Calculated properties

- clean W(110), inhibitor layer of hexafluoroacetylacetone (enol) (bound by Hhfac → C5HO2F6* + ½ H2), 1.48 nm² surface unit cell, packing density 0.7 molecules/nm²: r²SCAN+rVV10 mean length of the O-W bonds to the surface 2.14 Å, mean length of the C-W bonds to the surface 2.33 Å, mean length of the F-W bonds to the surface 2.46 Å, mean Bader charge of a molecule's largest adsorbed fragment -2.22 e, change in the cell's dipole moment from the uninhibited surface (positive if its positive end points outward) -0.09 e Å